{"formula": "gas-phase reaction Si2H6 + H2O → SiH2(SiH3)(OH) + H2", "xc": "transition-state theory on PBE0-D3(BJ)", "remark": "not checked against measurements; the barrier from the reactants' complex may be much higher", "log10 of the rate per molecule in s⁻¹ under 100 Pa of the co-reactant (200 °C)": -12.4, "log10 of the rate per molecule in s⁻¹ under 100 Pa of the co-reactant (300 °C)": -9.6, "log10 of the rate per molecule in s⁻¹ under 100 Pa of the co-reactant (400 °C)": -7.7}